Simulation summary

Task: estimate the HISS + transition-state theory with r2SCAN prefactors result for an O vacancy in amorphous InGaZnO4 (168-atom sample no. 6) (remark: a learned potential made the glass; not checked against measurements; the highest saddle's energy is only estimated).
Answer: log10 of the defect diffusion coefficient in cm²/s for charge state +2 at 100 °C -21.8, log10 of the defect diffusion coefficient in cm²/s for charge state +2 at 200 °C -17.7, log10 of the defect diffusion coefficient in cm²/s for charge state +2 at 300 °C -15.0 and log10 of the defect diffusion coefficient in cm²/s for charge state +2 at 400 °C -13.0